{"compound": "peroxide O-O bond arising from self-trapping of holes (net charge +2) in low-density InGaZnO4 glass (ρ = 5.24 g·cm⁻³)", "system": "in the few-Å vicinity of a VBM O atom, initially threefold coordinated by In (2.06, 2.08, 2.09 Å)", "method": "HSE06 (relaxed in HSE06)", "remark": "a learned potential made the glass; not checked against measurements, and a related check on crystals missed; one site in one model; includes a lasting rearrangement of the glass", "effective electron–electron correlation energy U [eV]": -1.53}